First-principles data

Formula  Case  Theory  Remark  Arrhenius E_des for intact molecular desorption at 250 °C [eV]  log10 of the molecular desorption rate constant in s⁻¹ at 150 °C  log10 of the molecular desorption rate constant in s⁻¹ at 250 °C  log10 of the molecular desorption rate constant in s⁻¹ at 350 °C
methylated a-SiO2 slab modeling SiOCH, bearing 2.8 Si-CH3 groups and 1.4 OH groups per nm²  RuO4 adsorbed on a full inhibitor layer of bis(dimethylamino)dimethylsilane (bound by SiMe2(NMe2)2 + H* → SiC4H12N* + C2H7N; 0.7 per nm²), 1.45 nm² periodic slab model  transition-state theory on HSE06-D3(BJ)//r²SCAN+rVV10  not checked against measurements; one patch of a glass that a learned potential made; the slab may have a lower form; with estimated vibrations  0.37  11.0  11.8  12.4